First-principles data

NiPtZr2Ge4 [Pm]; HSE12s; density of electronic states g(E) within roughly 0.4 eV on either side of the Fermi level: 0.349 states/eV per atom
BiSn3Cu4Ni6 [Cm], Sb_Sn (8-fold site), 1/9 substitution; vdW-DF2 (remark: doubtful: it includes the strain energy of another functional's geometry); energy of substitution: -0.41 eV
chalcopyrite InAgSe2 (110), slab thickness = 6.4 Å; SCAN (remark: doubtful: it includes the strain energy of another functional's geometry); surface energy per unit area: 0.34 J m-2
Co2Te2ClBr [Pmm2], 2D sheet, number of layers: 2; HISS; total magnetic moment per atom: 0.13 μB per atom